Calculated properties

Formula; Case; Theory; Remark; Result
a-In–Ga–Zn–O with cation ratio In:Ga:Zn = 2:3:1; "O atom (bonded to 1 In and 2 Ga; 3.92 Å from the defect) at interstitial H (charge -1; as H on metal; nearest metals In at 1.9 Å, In at 1.9 Å, In at 2.8 Å, Ga at 3.0 Å and Ga at 3.1 Å)"; LAK on r²SCAN geometries; "such values missed their lab check; a learned potential made the glass; usually not the lowest form at this charge; includes a lasting rearrangement of the glass"; ¹⁷O quadrupolar coupling constant C_Q 5.31 MHz
amorphous In-Zn mixed oxide with a molar In-to-Zn ratio of 2:1; O atom (bonded to 4 In at 2.19 to 2.39 Å), quenched structure 3, no defects; r²SCAN with semicore states; "such values missed their lab check; a learned potential made the glass"; ¹⁷O quadrupolar coupling constant C_Q -3.01 MHz
a-In–Ga–Zn–O with cation ratio In:Ga:Zn = 2:1:3; O atom (bonded to 1 Ga and 3 Zn at 1.89 to 2.18 Å), quenched structure 5, no defects; LAK on r²SCAN geometries; "such values missed their lab check; a learned potential made the glass; the sign means little, as η is near 1"; ¹⁷O quadrupolar coupling constant C_Q -1.07 MHz
low-density amorphous InGaZnO4 (5.24 g/cm³); "O atom (bonded to 2 Ga and 1 Zn; 3.17 Å from the defect) at interstitial H (charge +1; as a hydroxyl; nearest metals Ga at 2.4 Å, In at 2.6 Å, Zn at 2.7 Å, Ga at 2.9 Å and Zn at 3.4 Å)"; LAK on r²SCAN geometries; "such values missed their lab check; a learned potential made the glass"; ¹⁷O quadrupolar coupling constant C_Q 4.53 MHz
a-In–Ga–Zn–O with cation ratio In:Ga:Zn = 5:1:3; "O atom (bonded to 2 In and 1 Ga; 2.75 Å from the defect) at an O vacancy holding one H (charge +1; as H on metal; the missing O was bonded to 1 In, 1 Ga and 1 Zn; nearest metals Ga at 1.7 Å, Zn at 1.8 Å, In at 2.3 Å, Zn at 3.4 Å and In at 3.5 Å)"; HSE06 on r²SCAN geometries; "such values missed their lab check; a learned potential made the glass"; ¹⁷O quadrupolar coupling constant C_Q 5.63 MHz
amorphous Ga-Zn mixed oxide with a molar Ga-to-Zn ratio of 2:1; O atom (bonded to 2 Ga and 1 Zn at 1.81 to 1.95 Å) (the higher in coupling of 2 such), quenched structure 7, no defects; LAK on r²SCAN geometries; "such values missed their lab check; a learned potential made the glass"; ¹⁷O quadrupolar coupling constant C_Q 5.12 MHz
a-In–Ga–Zn–O with cation ratio In:Ga:Zn = 10:1:1; "O atom (bonded to 4 In; 3.76 Å from the defect) at an O vacancy (charge +2; the missing O was bonded to 2 In and 1 Zn; nearest metals Zn at 2.2 Å, In at 2.3 Å, In at 2.9 Å, Ga at 3.0 Å and In at 3.6 Å)"; DFT (r2SCAN); "such values missed their lab check; a learned potential made the glass"; "¹⁷O quadrupolar coupling constant C_Q 2.20 MHz; asymmetry ηQ of the quadrupole coupling tensor 0.72"
amorphous In-Ga mixed oxide with a molar In-to-Ga ratio of 2:1; "O atom (bonded to 3 In and 1 Ga; 3.14 Å from the defect) at an O vacancy holding one H (charge +1; as H on metal; the missing O was bonded to 2 In and 2 Ga; nearest metals In at 1.9 Å, Ga at 2.0 Å, In at 2.1 Å, Ga at 2.9 Å and Ga at 3.6 Å)"; LAK on r²SCAN geometries; "such values missed their lab check; a learned potential made the glass; includes a lasting rearrangement of the glass"; ¹⁷O quadrupolar coupling constant C_Q 3.21 MHz
amorphous Ga2O3; O atom (bonded to 2 Ga at 1.76 to 1.78 Å), defect-free, quenched sample 5; LAK on r²SCAN geometries; "such values missed their lab check; a learned potential made the glass"; ¹⁷O quadrupolar coupling constant C_Q -5.83 MHz
amorphous In-Ga oxide (In:Ga = 1:1); "O atom (bonded to 1 In and 2 Ga; 3.18 Å from the defect) at an O vacancy holding one H (charge -1; as H on metal; the missing O was bonded to 1 In and 3 Ga; nearest metals In at 1.5 Å, Ga at 1.7 Å, Ga at 2.1 Å, Ga at 2.7 Å and Ga at 3.0 Å)"; LAK on r²SCAN geometries; "such values missed their lab check; a learned potential made the glass; metals trap two of the electrons, and in HSE06 such forms are almost never as stable as charge +1; includes a lasting rearrangement of the glass"; ¹⁷O quadrupolar coupling constant C_Q 4.34 MHz
amorphous In-Ga mixed oxide with a molar In-to-Ga ratio of 1:5; "O atom (bonded to 3 Ga; to 1 In and 2 Ga without the defect; 1.62 Å from the defect) at interstitial H (charge -1; as a hydroxyl; nearest metals Ga at 2.6 Å, In at 2.7 Å, Ga at 2.8 Å, Ga at 2.9 Å and Ga at 3.2 Å)"; LAK on r²SCAN geometries; "such values missed their lab check; a learned potential made the glass; metals trap two of the electrons, and in HSE06 such forms are almost never as stable as charge +1; includes a lasting rearrangement of the glass"; ¹⁷O quadrupolar coupling constant C_Q -3.35 MHz
a-In–Ga–Zn–O with cation ratio In:Ga:Zn = 1:2:1; "O atom (bonded to 1 In and 2 Ga; 3.49 Å from the defect) at an O vacancy (charge 0; the missing O was bonded to 1 In, 1 Ga and 1 Zn; nearest metals Ga at 1.7 Å, Zn at 1.7 Å, In at 2.9 Å, Ga at 3.1 Å and Ga at 3.2 Å)"; HSE06 on r²SCAN geometries; "such values missed their lab check; a learned potential made the glass; includes a lasting rearrangement of the glass; the sign means little, as η is near 1"; ¹⁷O quadrupolar coupling constant C_Q -4.13 MHz
amorphous In-Ga oxide (In:Ga = 1:2); "O atom (bonded to 1 In and 2 Ga; 3.16 Å from the defect) at interstitial H (charge +1; as a hydroxyl; nearest metals Ga at 2.4 Å, In at 2.6 Å, In at 2.7 Å, In at 2.9 Å and Ga at 3.1 Å)"; HSE06 on r²SCAN geometries; "such values missed their lab check; a learned potential made the glass"; ¹⁷O quadrupolar coupling constant C_Q 3.66 MHz
amorphous Ga-Zn mixed oxide with a molar Ga-to-Zn ratio of 1:1; "O atom (bonded to 2 Ga and 1 Zn; 3.38 Å from the defect) at interstitial H (charge -1; as H on metal; nearest metals Zn at 1.6 Å, Zn at 1.8 Å, Ga at 3.1 Å, Ga at 3.1 Å and Zn at 3.3 Å)"; DFT (r2SCAN); "such values missed their lab check; a learned potential made the glass; usually not the lowest form at this charge"; "¹⁷O quadrupolar coupling constant C_Q 5.73 MHz; asymmetry ηQ of the quadrupole coupling tensor 0.48"
amorphous In-Zn mixed oxide with a molar In-to-Zn ratio of 1:2; "O atom (bonded to 1 In and 3 Zn; 2.74 Å from the defect) at an O vacancy with one H 4.2 Å away (charge -1; as H on metal; the missing O was bonded to 2 In and 2 Zn; the metals nearest to the vacant site are In at 1.6 Å, Zn at 2.0 Å, Zn at 2.5 Å, In at 3.1 Å and Zn at 3.3 Å)"; DFT (r2SCAN); "such values missed their lab check; a learned potential made the glass; it may ionize in a larger cell; metals trap two of the electrons, and in HSE06 such forms are almost never as stable as charge +1"; "¹⁷O quadrupolar coupling constant C_Q -1.76 MHz; asymmetry ηQ of the quadrupole coupling tensor 0.71"
a-In–Ga–Zn–O with cation ratio In:Ga:Zn = 3:1:1; "O atom (bonded to 3 In and 1 Zn; 2.66 Å from the defect) at an O vacancy (charge +2; the missing O was bonded to 4 In; nearest metals In at 2.2 Å, In at 2.5 Å, In at 2.6 Å, In at 2.7 Å and In at 3.1 Å)"; DFT (r2SCAN); "such values missed their lab check; a learned potential made the glass; the sign means little, as η is near 1"; "¹⁷O quadrupolar coupling constant C_Q -3.39 MHz; asymmetry ηQ of the quadrupole coupling tensor 0.96"
amorphous Ga-Zn oxide (Ga:Zn = 5:1); O atom (bonded to 3 Ga at 1.84 to 1.95 Å), defect-free, quenched sample 5; LAK on r²SCAN geometries; "such values missed their lab check; a learned potential made the glass"; ¹⁷O quadrupolar coupling constant C_Q 5.70 MHz
amorphous In-Ga mixed oxide with a molar In-to-Ga ratio of 3:1; "O atom (bonded to 4 In; 3.74 Å from the defect) at an O vacancy (charge 0; the missing O was bonded to 3 In; nearest metals In at 1.6 Å, In at 2.2 Å, In at 2.6 Å, In at 2.8 Å and Ga at 3.0 Å)"; HSE06 on r²SCAN geometries; "such values missed their lab check; a learned potential made the glass"; ¹⁷O quadrupolar coupling constant C_Q 2.70 MHz
amorphous In-Ga-Zn oxide (In:Ga:Zn = 1:1:2); "O atom (bonded to 1 In, 1 Ga and 1 Zn; to 1 In, 1 Ga and 2 Zn without the defect; 1.81 Å from the defect) at interstitial H (charge -1; as a hydroxyl; nearest metals Zn at 2.5 Å, Zn at 2.5 Å, Zn at 2.7 Å, Ga at 2.8 Å and In at 3.1 Å)"; DFT (r2SCAN); "such values missed their lab check; a learned potential made the glass; it may ionize in a larger cell; metals trap two of the electrons, and in HSE06 such forms are almost never as stable as charge +1; includes a lasting rearrangement of the glass"; "¹⁷O quadrupolar coupling constant C_Q 3.79 MHz; asymmetry ηQ of the quadrupole coupling tensor 0.59"
amorphous Ga-Zn mixed oxide with a molar Ga-to-Zn ratio of 1:5; O atom (bonded to 1 Ga and 3 Zn at 1.83 to 2.34 Å), quenched structure 4, no defects; LAK on r²SCAN geometries; "such values missed their lab check; a learned potential made the glass"; ¹⁷O quadrupolar coupling constant C_Q 3.29 MHz
amorphous In-Ga-Zn oxide (In:Ga:Zn = 3:2:1); "O atom (bonded to 1 In and 2 Ga; to 2 In and 2 Ga without the defect; 1.53 Å from the defect) at interstitial H (charge -1; as a hydroxyl; nearest metals Ga at 2.3 Å, In at 2.3 Å, In at 2.6 Å, In at 2.9 Å and Ga at 2.9 Å)"; LAK on r²SCAN geometries; "such values missed their lab check; a learned potential made the glass; it may ionize in a larger cell; metals trap two of the electrons, and in HSE06 such forms are almost never as stable as charge +1"; ¹⁷O quadrupolar coupling constant C_Q -4.41 MHz
a-In–Ga–Zn–O with cation ratio In:Ga:Zn = 1:3:2; "O atom (bonded to 3 Ga; 2.86 Å from the defect) at an O vacancy with one H 2.2 Å away (charge -1; as H on metal; the missing O was bonded to 3 Ga; the metals nearest to the vacant site are Ga at 1.6 Å, Ga at 1.6 Å, Ga at 2.5 Å, Ga at 3.2 Å and Ga at 3.3 Å)"; LAK on r²SCAN geometries; "such values missed their lab check; a learned potential made the glass; metals trap two of the electrons, and in HSE06 such forms are almost never as stable as charge +1"; ¹⁷O quadrupolar coupling constant C_Q 6.48 MHz
amorphous Ga-Zn mixed oxide with a molar Ga-to-Zn ratio of 1:2; "O atom (bonded to 1 Ga and 2 Zn; 3.53 Å from the defect) at an O vacancy (charge +2; the missing O was bonded to 4 Zn; nearest metals Zn at 2.2 Å, Zn at 2.6 Å, Zn at 2.8 Å, Ga at 3.1 Å and Zn at 3.3 Å)"; HSE06 on r²SCAN geometries; "such values missed their lab check; a learned potential made the glass; includes a lasting rearrangement of the glass"; ¹⁷O quadrupolar coupling constant C_Q 4.68 MHz
a-In–Ga–Zn–O with cation ratio In:Ga:Zn = 4:1:1; "O atom (bonded to 1 In, 1 Ga and 1 Zn; 2.83 Å from the defect) at an O vacancy holding two H (charge +2; as one H on metal and a hydroxyl; the missing O was bonded to 3 In and 1 Zn; nearest metals In at 2.1 Å, In at 2.3 Å, Zn at 2.3 Å, In at 2.6 Å and Ga at 3.3 Å)"; DFT (r2SCAN); "such values missed their lab check; a learned potential made the glass"; "¹⁷O quadrupolar coupling constant C_Q 4.80 MHz; asymmetry ηQ of the quadrupole coupling tensor 0.47"
amorphous In-Zn mixed oxide with a molar In-to-Zn ratio of 5:1; "O atom (bonded to 4 In; 2.63 Å from the defect) at an O vacancy holding one H (charge -1; as H on metal; the missing O was bonded to 3 In; nearest metals In at 1.8 Å, In at 2.1 Å, In at 2.4 Å, In at 3.4 Å and In at 3.6 Å)"; DFT (r2SCAN); "such values missed their lab check; a learned potential made the glass; it may ionize in a larger cell; metals trap two of the electrons, and in HSE06 such forms are almost never as stable as charge +1"; "¹⁷O quadrupolar coupling constant C_Q 2.68 MHz; asymmetry ηQ of the quadrupole coupling tensor 0.62"
a-In–Ga–Zn–O with cation ratio In:Ga:Zn = 1:4:1; "O atom (bonded to 2 In and 1 Ga; 3.67 Å from the defect) at interstitial H (charge +1; as a hydroxyl; nearest metals Zn at 2.4 Å, In at 2.7 Å, In at 2.8 Å, Zn at 2.9 Å and Ga at 3.2 Å)"; DFT (r2SCAN); "such values missed their lab check; a learned potential made the glass"; "¹⁷O quadrupolar coupling constant C_Q 3.45 MHz; asymmetry ηQ of the quadrupole coupling tensor 0.19"
amorphous In-Zn mixed oxide with a molar In-to-Zn ratio of 1:5; "O atom (bonded to 1 In and 2 Zn; to 1 In and 3 Zn without the defect; 1.73 Å from the defect) at interstitial H (charge +1; as a hydroxyl; nearest metals Zn at 2.2 Å, Zn at 2.4 Å, Zn at 2.6 Å, Zn at 2.7 Å and In at 2.8 Å)"; HSE06 on r²SCAN geometries; "such values missed their lab check; a learned potential made the glass"; ¹⁷O quadrupolar coupling constant C_Q 3.54 MHz
a-In–Ga–Zn–O with cation ratio In:Ga:Zn = 3:1:2; "O atom (bonded to 1 In and 3 Zn; 3.94 Å from the defect) at an O vacancy (charge +2; the missing O was bonded to 2 In, 1 Ga and 1 Zn; nearest metals In at 2.0 Å, Ga at 2.1 Å, In at 2.6 Å, Zn at 2.8 Å and Zn at 3.2 Å)"; HSE06 on r²SCAN geometries; "such values missed their lab check; a learned potential made the glass; includes a lasting rearrangement of the glass; the sign means little, as η is near 1"; ¹⁷O quadrupolar coupling constant C_Q 2.95 MHz